First-principles data

Task: estimate the band alignment (HSE06, as a correction to r2SCAN) result for a (001)-oriented tetragonal hafnium germanate surface in I4₁/a.
Answer: HSE06 electron injection barrier from cubic SiC 1.73 eV, hole barrier height Φh from cubic-phase SiC (HSE06) 2.28 eV and HSE06 barrier height min(Φe, Φh) from SiC (cubic) for the most stable surface orientation 1.73 eV

Q: What does band alignment (HSE06, as a correction to r2SCAN) give for a (101̄0)-oriented trigonal catangasite surface in P321?
A: The HSE06 electron injection barrier from cubic SiC is 1.40 eV, the hole barrier height Φh from cubic-phase SiC (HSE06) is 2.23 eV and the HSE06 barrier height min(Φe, Φh) from SiC (cubic) for the most stable surface orientation is 1.40 eV.

Q: What does band alignment (HSE06, as a correction to r2SCAN) give for the (11-1) surface of HfZrO4 in P21/c?
A: The HSE06 electron injection barrier from cubic SiC is 1.34 eV, the hole barrier height Φh from cubic-phase SiC (HSE06) is 1.85 eV and the HSE06 barrier height min(Φe, Φh) from SiC (cubic) for the most stable surface orientation is 1.34 eV.